Calculations on AgHF₂ (R3̄m, rhombohedral) with GGA-PBEsol yield a shear modulus (Hill average) of 3.56 GPa, a Young's modulus (Hill average) of 10.42 GPa, an elastic constant C11 of 46.53 GPa, an elastic constant C12 of 40.07 GPa and an elastic constant C13 of 47.28 GPa.
With GGA-PBEsol, we obtain for Ba₃HfSn₂O₉ (P4/mmm, tetragonal) a formation energy of -2.74 eV per atom.
Calculations on ordered W₀.₅Mo₀.₅NCl (P6̄m2, hexagonal) (at 5 GPa) with PBE+D3(BJ) yield a volume of 13.0 Å³ per atom.
Calculations on MoSiC2 (P3m1) (+1.5% biaxial strain in the (11-20) plane) with GGA-PBEsol yield a lattice constant a of 3.125 Å, a lattice constant c of 16.71 Å, a density of 5.290 g/cm³, a mean distance to the nearest neighbour of 1.927 Å, a shortest distance from Si to its first shell of neighbours of 1.886 Å and a longest distance from Si to its first shell of neighbours of 1.959 Å.
Calculations on PdAuAg₆ (P4/mmm, tetragonal) (-3% uniaxial strain along [001]) with r²SCAN yield a density of states within about 0.2 eV of the Fermi level of 0.219 states/eV per atom, an energy relative to the unstrained cell of 1.950 meV/atom and a uniaxial stress, positive in tension of -1.299 GPa.
With optB86b-vdW, we obtain for BaCaHf2O6 (I-42m) a theoretical smallest direct gap of 4.166 eV.
With MACE-MPA-0 (machine-learned potential), we obtain for TaSbO5 (Pm) (remark: doubtful) a shear modulus (Hill average) of 78.62 GPa, a Young's modulus (Hill average) of 206.3 GPa, a Poisson's ratio (Hill average) of 0.312, a longitudinal speed of sound in a polycrystal of 6.714 km/s, a transverse speed of sound in a polycrystal of 3.511 km/s and an elastic Debye temperature of 482.5 K.
Calculations on ordered Al₀.₅Ga₀.₅N (P3m1, trigonal) with GW (G0W0@PBE) yield a theoretical band gap of 4.31 eV.